First-principles data

* amorphous InGaZnO4 (cooled at 3 K/ps), In atom (bonded to 6 O; 3.40 Å from the defect) at an O vacancy holding two H (charge +2; as one H on metal and a hydroxyl; the missing O was bonded to 3 Ga; nearest metals Ga at 1.6 Å, Ga at 2.1 Å, Ga at 2.7 Å, Ga at 2.9 Å and In at 3.4 Å): r2SCAN (remark: such values missed their lab check, which had only other elements; a learned potential made the glass; includes a lasting rearrangement of the glass) C_Q (e²qQ/h) of ¹¹⁵In -165 MHz, asymmetry parameter η of the electric field gradient tensor 0.60